Simulation summary

- Pt<sub>3</sub>CuAl<sub>6</sub> (#156), neutral B interstitial, simulation box of 40 atoms: HISS density of states within about 0.4 eV of the Fermi level 0.142 states/eV per atom
- ZrAuZn4 (P6/mmm), Hf substituting for Zr, 1 in 6: GGA-PBEsol density of states within about 0.4 eV of the Fermi level 0.386 states/eV per atom
- Co<sub>7</sub>Si (#225), Ge-for-Si substitution, 1/4 substitution: HSE06 density of states within about 0.4 eV of the Fermi level 0.258 states/eV per atom, spin polarisation near the Fermi level 4.87 %, net spin moment of the cell 45.6 μB, largest spin moment on one atom 1.742 μB
- Sn<sub>3</sub>Ge<sub>7</sub>Si<sub>2</sub> (#5), neutral vacant Sn site (next to 2 Ge and 2 Sn), simulation box of 36 atoms: optB88-vdW density of states within about 0.4 eV of the Fermi level 0.154 states/eV per atom
- La<sub>2</sub>Pd<sub>4</sub>GaAs<sub>3</sub> (#21), In-for-Pd substitution (site 3 of 3), 1/12 substitution: GGA-PBEsol density of states within about 0.4 eV of the Fermi level 0.428 states/eV per atom
- Ta<sub>3</sub>Nb<sub>2</sub>N<sub>5</sub> (#187), neutral vacant N site (next to 6 Nb), simulation box of 40 atoms: r²SCAN density of states within about 0.4 eV of the Fermi level 0.185 states/eV per atom
- orthorhombic PtSi (Pnma), Cd substituting for Si, 1 in 16: r²SCAN+rVV10 density of states within about 0.4 eV of the Fermi level 0.222 states/eV per atom
- Bi<sub>2</sub>In<sub>2</sub>STe<sub>5</sub> (#10): r²SCAN+D3(BJ) density of states within about 0.4 eV of the Fermi level 0.347 states/eV per atom
- Pd<sub>2</sub>AuSi<sub>4</sub> (#166), neutral antisite Pd on the Si sublattice (6-fold site), simulation box of 28 atoms: HSE06 density of states within about 0.4 eV of the Fermi level 0.287 states/eV per atom
- Zr<sub>3</sub>AlC<sub>2</sub> MAX phase: HSE12s density of states within about 0.4 eV of the Fermi level 0.227 states/eV per atom
- Sc5Bi2Sb2Te (C2/m): r²SCAN density of states within about 0.4 eV of the Fermi level 0.328 states/eV per atom, energy of mixing from Sc5Bi4Te and Sc5Sb4Te in the I4/m structure 0.907 meV/atom
- Ca2ScPt4Si3 (C222), neutral Si vacancy (5-fold site), 30-atom cell: GGA-PBEsol density of states within about 0.4 eV of the Fermi level 0.536 states/eV per atom
- FePt2Ni9 (P4/mmm), Ga substituting for Pt, 1 in 8: r²SCAN density of states within about 0.4 eV of the Fermi level 0.865 states/eV per atom, spin polarisation near the Fermi level -63.51 %, net spin moment of the cell 41.16 μB, largest spin moment on one atom 3.197 μB
- Sc<sub>10</sub>Ge<sub>4</sub>N<sub>3</sub> (#139), S-for-N substitution (site 1 of 2), 1/6 substitution: r²SCAN density of states within about 0.4 eV of the Fermi level 0.650 states/eV per atom
- AgCu2TiS4 (I-42m), Cl substituting for S, 1 in 16: LDA density of states within about 0.4 eV of the Fermi level 0.578 states/eV per atom
- YPd<sub>5</sub>Te (#123), neutral Y self-interstitial, simulation box of 28 atoms: r²SCAN+SOC density of states within about 0.4 eV of the Fermi level 0.342 states/eV per atom
- ScCuSnSe<sub>2</sub>Te (#63), Ga-for-Sn substitution, 1/6 substitution: BEEF-vdW density of states within about 0.4 eV of the Fermi level 0.179 states/eV per atom
- La<sub>3</sub>Ti<sub>4</sub>O<sub>12</sub> (#38), neutral vacant O site (site 4 of 5), simulation box of 38 atoms: GGA-PBEsol density of states within about 0.4 eV of the Fermi level 0.332 states/eV per atom
- Zr<sub>2</sub>PdGe<sub>2</sub> (#127), neutral antisite Ge on the Pd sublattice, simulation box of 30 atoms: HSE06 density of states within about 0.4 eV of the Fermi level 0.330 states/eV per atom
- TiMo3S4Se4 (P3m1): GFN1-xTB (tight binding) (remark: doubtful: it relaxed to a cell whose proportions differ from the given one's by over 8%) density of states within about 0.4 eV of the Fermi level 0.229 states/eV per atom
- HfZrMoN3 (P63mc), W substituting for Mo, 1 in 8: HSE06 density of states within about 0.4 eV of the Fermi level 0.358 states/eV per atom
- Ta<sub>2</sub>V<sub>3</sub>Sn (#194), Ga-for-Sn substitution, 16.7% Ga-doped: GGA-PBEsol density of states within about 0.4 eV of the Fermi level 1.088 states/eV per atom
- UPTe (#139): HSE06 density of states within about 0.4 eV of the Fermi level 0.352 states/eV per atom, spin polarisation near the Fermi level 40.11 %, largest spin moment on one atom 1.946 μB; vs expt.: ordered moment 1.4 μB (UGeTe type, for U)
- Cu<sub>2</sub>CoTi<sub>3</sub>S<sub>8</sub> (#166): GGA-PBEsol density of states within about 0.4 eV of the Fermi level 0.481 states/eV per atom, spin polarisation near the Fermi level 6.10 %, largest spin moment on one atom 0.188 μB
- CrRh<sub>2</sub>Sn (#123), Pt-for-Rh substitution, 1/16 substitution: WC density of states within about 0.4 eV of the Fermi level 0.706 states/eV per atom, spin polarisation near the Fermi level 51.98 %, net spin moment of the cell 28.8 μB, largest spin moment on one atom 3.143 μB
- VS (vanadium monosulfide) (#187), neutral vacant vanadium site, simulation box of 36 atoms: rVV10 density of states within about 0.4 eV of the Fermi level 0.700 states/eV per atom
- Y<sub>2</sub>FePt<sub>3</sub>Ge<sub>4</sub> (#115): r²SCAN+SOC density of states within about 0.4 eV of the Fermi level 0.447 states/eV per atom
- Pt<sub>4</sub>Si (#129): optB88-vdW density of states within about 0.4 eV of the Fermi level 0.629 states/eV per atom
- C11b Cr2Al (I4/mmm), Hf substituting for Cr, 1 in 18: r²SCAN density of states within about 0.4 eV of the Fermi level 0.722 states/eV per atom
- Ca<sub>2</sub>RhPdN (#123), C-for-N substitution, 1/6 substitution: HSE06 density of states within about 0.4 eV of the Fermi level 0.327 states/eV per atom
- La3Rh2In3 (P-62m): r²SCAN density of states within about 0.4 eV of the Fermi level 0.702 states/eV per atom, shear modulus (Hill average) 24.62 GPa, Young's modulus (Hill average) 66.18 GPa, elastic constant C11 100.7 GPa, elastic constant C12 60.28 GPa, elastic constant C13 56.84 GPa
- Mo<sub>2</sub>RhPt (#123), neutral B interstitial, simulation box of 32 atoms: HSE06 density of states within about 0.4 eV of the Fermi level 0.515 states/eV per atom